With r2SCAN meta-GGA, we obtain for the neutral lanthanum self-interstitial in Ba1 La1 Te2 (P63/mmc) (32-atom supercell) an electronic density of states near the Fermi level (within about 0.4 eV) of 0.585 states/eV per atom.

With r²SCAN+D3(BJ), we obtain for Ta2Mo3S10 (Cm) an electronic density of states near the Fermi level (within about 0.4 eV) of 0.324 states/eV per atom.

Calculations on Sb substituting for Te (site 1 of 2) in Hf2Se3Te (P3m1) (1 in 8) with r2SCAN meta-GGA yield an electronic density of states near the Fermi level (within about 0.4 eV) of 0.144 states/eV per atom.

With WC, we obtain for substitutional molybdenum on the germanium site in Co1 Fe2 Ge1 (F-43m) (25% Mo doping) an electronic density of states near the Fermi level (within about 0.4 eV) of 0.687 states/eV per atom, a spin polarisation in the vicinity of the Fermi level of -10.34 %, a total magnetic moment per cell of 21.02 Bohr magnetons and a highest spin moment of any atom of 2.829 Bohr magnetons.

Calculations on substitutional palladium on the iridium site in Ir1 Rh1 Y2 (Fm-3m) (1 in every 8 substituted) with HSE06 hybrid DFT yield an electronic density of states near the Fermi level (within about 0.4 eV) of 0.335 states/eV per atom.

Calculations on As substituting for Si (next to 1 Ge, 4 Si and 5 W) in W3GeSi5 (Fmm2) (1 in 15) with r2SCAN meta-GGA yield an electronic density of states near the Fermi level (within about 0.4 eV) of 0.151 states/eV per atom.

Calculations on a neutral silver monovacancy in Ag1 Al1 Mo5 Ru1 (Pmm2) (32-atom supercell) with HSE06 hybrid DFT (remark: doubtful: the average over energy may be far from the value at the Fermi level itself, and can even change the other way) yield an electronic density of states near the Fermi level (within about 0.4 eV) of 0.478 states/eV per atom.

With HSE12s, we obtain for neutral calcium on the copper site in Ca1 Cu2 Mg2 (I4/mmm) (25-atom supercell) an electronic density of states near the Fermi level (within about 0.4 eV) of 0.434 states/eV per atom.

Calculations on substitutional germanium on the gallium site in ordered In0.25Ga0.75P0.25Sb0.75 (R3m) (1 in every 12 substituted) with DFT (PBEsol) yield an electronic density of states near the Fermi level (within about 0.4 eV) of 0.127 states/eV per atom.

With HSE06 hybrid DFT, we obtain for substitutional copper on the gallium site in Ga1 Pt4 Si1 (P4/mmm) (1 in every 4 substituted) an electronic density of states near the Fermi level (within about 0.4 eV) of 0.199 states/eV per atom.

Calculations on substitutional indium on the aluminum site in Al1 Pd3 Sc2 (P-3m1) (1 in every 8 substituted) with DFT (PBEsol) yield an electronic density of states near the Fermi level (within about 0.4 eV) of 0.564 states/eV per atom.

With SOGGA11, we obtain for Co substituting for Cr in Cr4Fe5 (I4/mmm) (1 in 12) an electronic density of states near the Fermi level (within about 0.4 eV) of 1.118 states/eV per atom, a spin polarisation in the vicinity of the Fermi level of 8.58 %, a total magnetic moment per cell of 31.67 Bohr magnetons and a highest spin moment of any atom of 2.184 Bohr magnetons.